DFT results

The (010) face of ZrTi$_{3}$N$_{4}$ [#12] (7.7-Å-thick slab) was studied in PBEsol, where its density of states within about 0.2 eV of the Fermi level equals 0.531 states/eV per atom.
Within PBE, the (101) face of LaRu$_{2}$P$_{2}$ [#139] (3.8-Å-thick slab) is found to have a density of states within about 0.2 eV of the Fermi level of 1.136 states/eV per atom.
Within PBE+D3(BJ), a sheet of GaSbTe3 [R3m] (3 layers) (remark: doubtful) is found to have a density of states within about 0.2 eV of the Fermi level of 0.329 states/eV per atom.
A 2D slab of PtSeTe [#156] (3-layer stack) was studied in LDA, where its density of states within about 0.2 eV of the Fermi level equals 0.287 states/eV per atom.
The (100) face of SnGe [#69] (11.0-Å-thick slab) was studied in LDA (remark: doubtful), where its density of states within about 0.2 eV of the Fermi level equals 0.441 states/eV per atom.
Within BLYP, the (100) face of NiZnAl$_{2}$ [#11] (6.2-Å-thick slab) is found to have a density of states within about 0.2 eV of the Fermi level of 0.458 states/eV per atom.
The (010) face of WMo [#65] (6.7-Å-thick slab) was studied in rev-vdW-DF2, where its density of states within about 0.2 eV of the Fermi level equals 0.917 states/eV per atom.
A 2D slab of ZnSiCS [#160] (5-layer stack) was studied in vdW-DF-C09, where its density of states within about 0.2 eV of the Fermi level equals 0.213 states/eV per atom.
The (110) face of Ta [#229] (7.0-Å-thick slab) was studied in PBEsol, where its density of states within about 0.2 eV of the Fermi level equals 1.295 states/eV per atom.
Ni$_{2}$B [#140] was studied in PBEsol, where its density of states within about 0.2 eV of the Fermi level equals 0.607 states/eV per atom.
Within PBE+D3(BJ), a sheet of SbVS4 [P2/m] (2 layers) (remark: doubtful) is found to have a density of states within about 0.2 eV of the Fermi level of 0.334 states/eV per atom.
A film with its surfaces parallel to the (110) planes of AlNi (with a thickness of about 10 Å) was studied in r2SCAN, where its density of states within about 0.2 eV of the Fermi level equals 0.475 states/eV per atom.
Within PBEsol, the (0001) face of Fe$_{2}$O$_{3}$ [#167] (8.8-Å-thick slab) is found to have a density of states within about 0.2 eV of the Fermi level of 0.767 states/eV per atom, a spin polarisation near the Fermi level of -96.36 % and a largest spin moment on one atom of 2.974 μB.
Within PBE, 1T-TiTe2 [P-3m1] is found to have a density of states within about 0.2 eV of the Fermi level of 0.464 states/eV per atom and a mean Fermi velocity of 4.656 10⁵ m/s.
Within PBE, the (110) face of Heusler Co$_{2}$MnGa (8.1-Å-thick slab) is found to have a density of states within about 0.2 eV of the Fermi level of 0.973 states/eV per atom and a largest spin moment on one atom of 3.154 μB.
Within r2SCAN+rVV10, WPSb [#36] is found to have a density of states within about 0.2 eV of the Fermi level of 0.197 states/eV per atom.
Within LDA, a film with its surfaces parallel to the (001) planes of In (roughly 12 Å in thickness, outermost In sites occupied by Ag) (remark: doubtful) is found to have a density of states within about 0.2 eV of the Fermi level of 0.312 states/eV per atom.
Within PBE, the (010) surface of MnFeCo2 [Immm] (6.1 Å film) (remark: doubtful) is found to have a density of states within about 0.2 eV of the Fermi level of 1.014 states/eV per atom.
Zr$_{2}$Co$_{2}$In [#127] was studied in r2SCAN+rVV10, where its density of states within about 0.2 eV of the Fermi level equals 0.849 states/eV per atom.
The (110) surface of tetragonal WSi2 [I4/mmm] (11.3 Å film) was studied in PBE, where its density of states within about 0.2 eV of the Fermi level equals 0.459 states/eV per atom.
Within LDA, the (0001) face of MnCo$_{2}$ [#164] (5.9-Å-thick slab) (remark: doubtful) is found to have a density of states within about 0.2 eV of the Fermi level of 1.553 states/eV per atom.
The (11$\bar{2}$0) face of Nb$_{2}$CN [#156] (6.6-Å-thick slab) was studied in vdW-DF-C09, where its density of states within about 0.2 eV of the Fermi level equals 0.571 states/eV per atom.
Within PBE, the (10$\bar{1}$0) face of NbMo$_{2}$ [#164] (7.9-Å-thick slab) (remark: doubtful: the cells may differ in a second way, such as a distortion that only some of them made, so their differences needn't come from the stated change) is found to have a density of states within about 0.2 eV of the Fermi level of 0.967 states/eV per atom.
The (11$\bar{2}$0) face of Ta$_{2}$CS [#166] (11.3-Å-thick slab) was studied in PBEsol, where its density of states within about 0.2 eV of the Fermi level equals 0.503 states/eV per atom.